We ran r2SCAN meta-GGA on an In atom (bonded to 6 O at 2.07 to 2.62 Å) in low-density amorphous structure of InGaZnO4 at 4.75 grams per cubic centimetre (defect-free, melt-quenched sample 5) (remark: such values missed their lab check, which had only other elements; a learned potential made the glass) and found that its ¹¹⁵In NQCC (C_Q) is 358 MHz and its quadrupolar asymmetry is 0.49.